Computed values

half-Heusler PdTiGe, neutral titanium-on-germanium antisite, 24-atom cell
functional: HSE06
calculated maximum gap around the Fermi energy: 0.983 eV
calculated HOMO-LUMO gap: 0.983 eV

CoZrSi₃ (100) (space group Cmmm), 3.8 Å film
functional: HSE06
D(E) averaged from about 0.2 eV below to about 0.2 eV above E_F: 0.137 states/eV per atom
spin polarisation in the vicinity of the Fermi level: 19.07 %
largest single-site spin moment (m_max): 1.894 Bohr magnetons

Ag₃AsS₄ (100) (space group Pmn2₁), 7.7 Å film
functional: HISS
remark: doubtful: it includes the strain energy of another functional's geometry
surface formation energy: 0.3 J m-2

ZnNb₄Si (space group P4/mcc), neutral silicon vacancy, 24-atom cell, from the pure elements
functional: PBEsol
E_f: 3.8 eV

ScSH (11-20) (space group P-6m2), 8.7 Å film
functional: HSE03
calculated E_g^dir: 2.226 eV

PdCaO₃ (space group P6₃22), neutral oxygen vacancy, 30-atom cell
functional: r2SCAN
largest displacement of a host atom: 0.154 angstrom

ScYAs₂O₈ (space group I-4m2), neutral oxygen vacancy (site 2 of 2), 48-atom cell, from the pure elements
functional: r²SCAN+D3(BJ)
E_f: 2.7 eV

AlGaHf (001) (space group P4/nmm), 14.0 Å film
functional: HSE06
work function Φ: 4.1 eV